Calculated properties

Formula, Symmetry, Case, Theory, Ionization potential [eV]
Ba3Y4O9, R32, "(0001) surface, ending in Y over 3 O, from the bulk band edges", HSE06 hybrid DFT, 2.81
Ca5(AsO4)3F, P-1, "(100) surface, ending in half a plane of Ca over 2 O, O and Ca3As3O4F, from the bulk band edges", r2SCAN meta-GGA, 6.48
Sr2NbMoO6, C2/m, "(11-1) surface, ending in O over NbMoO2, from the bulk band edges", HSE06 hybrid DFT, 3.86
Ba(OH)2·H2O, "Pmc21, orthorhombic", "(110) face, H (out of OH) termination above O (out of OH), OH and BaH, from the bulk band edges", HSE06 hybrid DFT, 6.54